Simulation summary

compound & symmetry & case & theory & remark & formation energy per atom [eV/atom] & expt. \\
\hline
Na2MnSnSe4 & I-4 & - & MACE-MPA-0 (machine-learned potential) & doubtful: it relaxed to a cell whose proportions differ from the given one's by over 8% & -0.72 & - \\
Cu$_{2}$AlBO$_{4}$ & I-4 & - & RPA@r2SCAN & - & -1.97 & - \\
Hf$_{3}$Co$_{2}$Ga$_{3}$ & P-62m & - & DFT (PBEsol) & - & -0.55 & - \\
Hf$_{4}$AgIn$_{3}$ & I4/mmm & - & BEEF-vdW & - & -0.06 & - \\
HfZr$_{3}$Co$_{4}$Pd$_{4}$In$_{4}$ & P-43m & - & hybrid DFT (HSE06) & doubtful: it includes the strain energy of another functional's geometry & -0.73 & - \\
PtCo$_{3}$Ga$_{4}$ & R3 & FM ordering & DFT (r2SCAN) & - & -0.29 & - \\
Chevrel-phase Mo$_{3}$Se$_{4}$ & - & - & MACE-MPA-0 (machine-learned potential) & - & -0.54 & - \\
Mn$_{2}$Ge & P6$_{3}$/mmc & FM ordering & DFT (r2SCAN) & doubtful: it includes the strain energy of another functional's geometry & -0.02 & - \\
PtAl$_{4}$Ga & P4/mmm & - & DFT (PBEsol) & - & -0.48 & - \\
CsNa$_{2}$Sb & R3m & - & SevenNet-0 (machine-learned potential) & - & -0.42 & - \\
Pd$_{2}$AuSn & P4/mmm & - & DFT (r2SCAN) & - & -0.34 & - \\
Ti$_{4}$PdCu & Cmmm & - & DFT (r2SCAN) & - & -0.29 & - \\
InGa$_{5}$P$_{2}$Bi$_{4}$ & P3m1 & - & MACE-MPA-0 (machine-learned potential) & - & -0.03 & - \\
Os2Al3Ga & C2 & - & PET-OMat-S (machine-learned potential) & - & -0.44 & - \\
C$_{24}$F$_{16}$N$_{2}$ & P2$_{1}$/c & - & SevenNet-l3i5+D3(BJ) (machine-learned potential) & - & -0.65 & - \\
Sc3Fe2Co6Ni & R-3m & - & PET-OMat-S (machine-learned potential) & - & -0.26 & - \\
ZrTaSnS6 & Cm & - & LAK & doubtful: it includes the strain energy of another functional's geometry & -1.13 & - \\
CaBi$_{3}$Fe$_{3}$TiO$_{12}$ & R3 & - & hybrid DFT (HSE06) & - & -1.85 & - \\
Y$_{2}$PdZnO$_{6}$ & R-3 & - & RPA@r2SCAN & - & -2.38 & - \\
HfTaSnS$_{6}$ & Cm & - & rVV10 & - & -1.08 & - \\
CdGa2O4 & P-42m & - & optB88-vdW & doubtful: it includes the strain energy of another functional's geometry & -1.70 & CdGa2O4 (Fd-3m): formation enthalpy = -324.1 kcal/mol, or -2.008 eV/atom (298 K) \\
ScTaMoIr & F-43m & - & PET-OMat-S (machine-learned potential) & - & -0.45 & - \\
TaNbTe4 & R3m & - & DFT (r2SCAN) & doubtful: it includes the strain energy of another functional's geometry & -0.45 & - \\
Hf4CN & Cmmm & - & TM & - & -1.04 & - \\